Calculated properties

Q: What does r2SCAN give for PaCm4O10 [I4/mmm]?
A: The ΔE<sub>f</sub> is -3.37 eV/atom.

Task: estimate the r2SCAN result for Cu2MgO4 [R3m].
Answer: ΔE<sub>f</sub> -1.22 eV/atom

Q: What does r2SCAN give for Eu2O2(SO4) [C2/c]?
A: The ΔE<sub>f</sub> is -2.57 eV/atom.

Q: What does r2SCAN+rVV10 give for AlNS<sub>2</sub>Cl<sub>4</sub> [Pnma]?
A: The ΔE<sub>f</sub> is -0.88 eV/atom.

Task: estimate the r2SCAN result for Sn<sub>3</sub>PdY<sub>3</sub> [C2/m].
Answer: ΔE<sub>f</sub> -0.90 eV/atom

Q: What does r2SCAN give for Zn<sub>2</sub>ScGe [P4/mmm]?
A: The ΔE<sub>f</sub> is -0.44 eV/atom.

Task: estimate the r2SCAN+U result for CaV<sub>3</sub>O<sub>13</sub>P<sub>3</sub> [P2<sub>1</sub>].
Answer: ΔE<sub>f</sub> -2.71 eV/atom

Task: estimate the r2SCAN result for K<sub>4</sub>P<sub>2</sub>O<sub>6</sub>·4H<sub>2</sub>O [Cc].
Answer: ΔE<sub>f</sub> -1.70 eV/atom